Computed values

The neutral O self-interstitial in K<sub>2</sub>TaNbO<sub>6</sub> (#123) (supercell size: 30 atoms, reference: pure elements) was studied in r²SCAN, where its energy of formation equals 4.71 eV. Zn<sub>2</sub>ScGa<sub>3</sub>O<sub>8</sub> (#166) was studied in PBE, where its longitudinal wave speed c<sub>L</sub> in a polycrystal equals 6.854 km/s, its v<sub>t</sub> (polycrystal) equals 3.641 km/s and its Debye temperature from elastic wave velocities equals 542.5 K. the (110) B2 PdCu surface (#221) (10.7-Å-thick slab) was studied in PBE (remark: doubtful), where its density of electronic states g(E) within roughly 0.2 eV on either side of the Fermi level equals 0.739 states/eV per atom. The (100) surface of β-Ga2O3 (C2/m) (11.9 Å film) was studied in LDA, where its IP equals 7.39 eV.